Calculated properties

We ran LAK ΔSCF on r²SCAN geometries on an O atom (neighbours Zn at 1.95 Å (which has 4 O), In at 2.12 Å (6 O), In at 2.14 Å (5 O), In at 2.29 Å (6 O)) in amorphous In-Ga-Zn oxide (In:Ga:Zn = 1:1:2) (defect-free, quenched sample 7) (remark: not checked against measurements; a learned potential made the glass) and found that its core-level O 1s binding-energy shift (relative to its element's mean in the defect-free film) is -0.29 eV. We ran HSE on Te on O's site in alpha-Al2O3 (R-3c) (net spin 0 μB at charge +6 and 1 μB at charge +5) (remark: it has rearranged away from the named sites; the same atoms are lower as another defect; an unsure charge correction; such barriers missed their lab check, and real ones can be far lower) and found that its classical capture barrier from the configuration-coordinate curves (hole capture at charge +5) is 0.00 eV and its Marcus capture barrier (hole capture at charge +5) is 0.02 eV. When the reaction Al(CH3CH(CH2)CH3)* → Al* + CH3CH(CH2)CH3* on Al/Cu-terminated η2-CuAl(001) (axes b < c < a) is calculated with rev-vdW-DF2 (remark: this method missed its lab check; the barrier may be too low, as DFT didn't follow the whole path), the activation barrier from the adsorbed reactant is 0.42 eV. We ran rev-vdW-DF2 on HCO adsorbed on Mo(110) already carrying 1.7 C₆H₆ adsorbates per square nanometre (1.75 nm² cell) (remark: this method missed its lab check on clean surfaces) and found that its formation energy (against CH4(g), H2O(g) and H2(g)) is 0.17 eV. When a free-standing fluorite-type CeO₂ (Fm-3m) nanosheet with (110) faces and 8 cation layers (with 2 HCl taken up on each face per 42 Å² cell) is calculated with r²SCAN+rVV10 (remark: not checked against measurements; sensitive to the arrangement of H), the mean cation Bader charge in cation layer 1 (counted from the face with the higher vacuum level) is 2.35 e, the mean cation Bader charge in cation layer 2 (counted from the face with the higher vacuum level) is 2.38 e, the mean cation Bader charge in cation layer 3 (counted from the face with the higher vacuum level) is 2.39 e, the mean cation Bader charge in cation layer 4 (counted from the face with the higher vacuum level) is 2.38 e, the mean cation Bader charge in cation layer 5 (counted from the face with the higher vacuum level) is 2.38 e and the mean cation Bader charge in cation layer 6 (counted from the face with the higher vacuum level) is 2.39 e. We ran r²SCAN+rVV10 on the band of the bend of OH bonded to Hf (mixed with the torsion of OH bonded to Si; one mode per cell) at the reacting site after the step Hf-O-H* + TiCl4 → Hf-O-TiCl3* + HCl (earlier: HfCl4 binds at O-H and loses Cl as HCl, then H2O replaces the grafted group's Cl with OH, releasing HCl (three times)) on α-cristobalite SiO2(101) with 4.9 single silanols per nm² (1.6 nm² cell) (remark: the product may have lower forms) and found that its share of the named motion in the band is 65 %. When gaseous SiCl(OSiH3) (name: chloro(siloxo)silicon) is calculated with binary-encounter-Bethe (BEB) theory on G0W0 levels//ωB97X-D3(BJ) (remark: not checked against measurements), the electron energy at the peak of the ionization cross section is 68 eV. We ran rev-vdW-DF2 with HSE06 band edges on Gd at the Mo position (GdMo) in 2H-molybdenum(IV) selenide (P6₃/mmc, #194) (with the pure elements as reservoirs) (remark: the guest's 4f shell is frozen; not checked against measurements) and found that its formation energy with Fermi level in mid gap is 0.13 eV and its most stable charge with Fermi level in mid gap is -2 e. When those unreacted O-H bonds that were held in place (6 per cell) around the step O-H* + HfCl4 → O-HfCl3* + HCl on β-Si₃N₄(0001) with 6.0 OH/nm² and 6.0 NH/nm² (1.5 nm² cell) is calculated with finite-field PBEsol (remark: not checked against measurements; the product may have lower forms; each bond is taken as a local mode), the summed infrared intensity of their stretches (after the step, field normal to the surface) is 92 km/mol. We ran PBE0-D3(BJ) on r²SCAN+rVV10 geometries on one Kr atom in glassy La₂Si₂O₇ (at one cell's lowest site, centred 2.61 Å from the nearest atom of the undisturbed glass, closest contact Kr to O 2.85 Å) (remark: not checked against measurements; a learned potential made the glass) and found that its solution energy (from the free gas, negative if bound) is 0.37 eV. We ran r²SCAN on HSE06 geometries on the O-Ti pair (Oᵢ–Ti(Zr)) in baddeleyite (zirconium(IV) oxide) (charge +1, spin 1/2, about C1 symmetry) and found that its net spin on all the O atoms is 1.03 electrons, its net spin on all the Ti atoms is -0.01 electrons and its net spin on all the Zr atoms is -0.02 electrons. We ran r²SCAN on arsenic segregated at the Cu(111)∥Ru(0001) coincidence interface (substituting on the most open Cu site, one solute atom per 0.72 nm², matched at 13:12 surface cells, rotated by 16.1°, Ru strained by -2.7% and -2.7%) (remark: not checked against measurements; an idealized interface, with no sites tried inside the Ru) and found that its segregation energy from a substitutional site in bulk Cu (negative if bound) is -0.42 eV. When NF₃ adsorbate on a hydroxylated In₂O₃(111) surface (bixbyite structure) with a bridging OH coverage of 3.4 per nm² (coverage 0.56 per nm², intact) is calculated with r²SCAN+rVV10 (remark: at best metastable, as a reacted form is lower in r2SCAN+rVV10), the shortest bond from adsorbate N to surface In is 2.77 Å and the largest change in F-N bond length on adsorption is -0.015 Å. We ran r²SCAN on Al₀.₇₅Sc₀.₂₅N, layered hexagonal, buckling suppressed by constraint, cation-site dopants Ca (8.33%) and Ti (8.33%) (stress-free, one quasi-random Al28Sc12Ti4Ca4N48 cell) (remark: not checked against measurements) and found that its energy relative to the wurtzite phase is 92.6 meV per formula unit. When Ru(EtCp)2 adsorbed on bare hexagonal La2O3(0001) (coverage 0.83 per nm², intact) is calculated with HSE06-D3//r²SCAN+rVV10 (remark: not checked against measurements), the adsorption energy (negative if bound) is -1.36 eV. We ran r²SCAN+rVV10 on rescaled rev-vdW-DF2 geometries on substitutional Nb at the Co site 0.9 Å below the Co/Si-terminated CoSi(100) surface (remark: the same calculation in rev-vdW-DF2 missed its lab check on pure metals; the slab may have a lower magnetic state; the clean slab may be magnetic) and found that its substitution energy (Nb taken from solid Nb, Co returned to ferromagnetic solid Co) is 0.64 eV.